N-doped amorphous In-Ga-O (one N_O, In:Ga = 1:5), site-averaged | DD-PBE0 (remark: a learned potential made the glass; not checked against measurements, and a related check on crystals missed; the sites that gave a value needn't be typical) | reaction energy of filling the O vacancy (negative if favourable) (from ½N2, charge +2 when empty and -1 when filled, Fermi level at the conduction band minimum) -2.88 eV
Cl-doped amorphous In-Zn-O (one Cl_O, In:Zn = 1:2), site-averaged | r²SCAN (remark: a learned potential made the glass; not checked against measurements; the sites that gave a value needn't be typical) | reaction energy of filling the O vacancy (negative if favourable) (from ½Cl2, charge +2 when empty and +1 when filled, Fermi level at the conduction band minimum) -2.12 eV